Simulation summary

Crystal  Symmetry  System  Method  Result  experimental value
Zn<sub>2</sub>Cd<sub>2</sub>S<sub>3</sub>Se  P3m1, trigonal  ε<sub>biax</sub> = +1.5% in the (0001) plane  PET-OMAD-S (machine-learned potential)  lowest optical phonon frequency at Γ (imaginary shown as negative) 31.21 cm^-1  -
SnTi<sub>5</sub>C<sub>6</sub>  C2/m, monoclinic  -  GFN1-xTB (tight binding)  lowest optical phonon frequency at Γ (imaginary shown as negative) 170.9 cm^-1  -
MoW<sub>3</sub>GeSi<sub>7</sub>  Cm, monoclinic  -  SevenNet-l3i5 (machine-learned potential)  lowest optical phonon frequency at Γ (imaginary shown as negative) 103.7 cm^-1  -
Pb2ZrSnO6  P4/mmm  -  SevenNet-l3i5 (machine-learned potential)  lowest optical phonon frequency at Γ (imaginary shown as negative) -154.0 cm^-1  -
HfZrGeTiO8  I-4  -  GGA-PBEsol  lowest optical phonon frequency at Γ (imaginary shown as negative) 136.2 cm^-1; orientationally averaged electronic relative permittivity ε<sub>r</sub>,∞ 5.429  -
TiHfSr<sub>2</sub>O<sub>6</sub>  I4/m, tetragonal  -  GGA-PBEsol  lowest optical phonon frequency at Γ (imaginary shown as negative) -26.76 cm^-1; orientationally averaged electronic relative permittivity ε<sub>r</sub>,∞ 5.251; orientationally averaged refractive index in the long-wavelength limit 2.292; birefringence Δn (n<sub>e</sub> − n<sub>o</sub>) 0.018  -
carborundum  P-6m2, hexagonal  +2% uniaxial strain parallel to [1-100]  LDA  lowest optical phonon frequency at Γ (imaginary shown as negative) 65.64 cm^-1  -
Al<sub>3</sub>Ga<sub>3</sub>P<sub>5</sub>As  P3m1, trigonal  -  GFN1-xTB (tight binding)  lowest optical phonon frequency at Γ (imaginary shown as negative) 42.62 cm^-1  -
Al<sub>4</sub>Ga<sub>2</sub>NAs<sub>5</sub>  P3m1, trigonal  -  PET-OMAD-S (machine-learned potential)  lowest optical phonon frequency at Γ (imaginary shown as negative) 37.90 cm^-1  -
Mn2CoAgSb2  R3m, rhombohedral  -  PET-OMat-S (machine-learned potential)  lowest optical phonon frequency at Γ (imaginary shown as negative) 70.55 cm^-1  -
RuHfN<sub>2</sub>  P-6m2, hexagonal  -  PET-OMat-S (machine-learned potential)  lowest optical phonon frequency at Γ (imaginary shown as negative) -480.8 cm^-1  -
LuYLa<sub>2</sub>O<sub>6</sub>  Pm, monoclinic  -  SevenNet-0 (machine-learned potential)  lowest optical phonon frequency at Γ (imaginary shown as negative) 38.62 cm^-1  -
anhydrous lithium hydroxide  P4/nmm, tetragonal  ε<sub>biax</sub> = +1% in the (001) plane  PBE+D3(BJ)  lowest optical phonon frequency at Γ (imaginary shown as negative) 289.3 cm^-1; orientationally averaged electronic relative permittivity ε<sub>r</sub>,∞ 2.372; orientationally averaged refractive index in the long-wavelength limit 1.540; birefringence Δn (n<sub>e</sub> − n<sub>o</sub>) -0.040  unstrained LiOH (tetragonal, P4/nmm): refractive index 1.46 (at 589 nm, single value for anisotropic crystal)
CoAl5  P2/m  -  PET-OMat-S (machine-learned potential)  lowest optical phonon frequency at Γ (imaginary shown as negative) 98.88 cm^-1  -
PbAlSiH  P3m1  -  vdW-DF-cx  lowest optical phonon frequency at Γ (imaginary shown as negative) -26.42 cm^-1  -
trilithium bismuthide  P6<sub>3</sub>/mmc, hexagonal  -  MACE-MPA-0 (machine-learned potential)  lowest optical phonon frequency at Γ (imaginary shown as negative) 40.03 cm^-1  -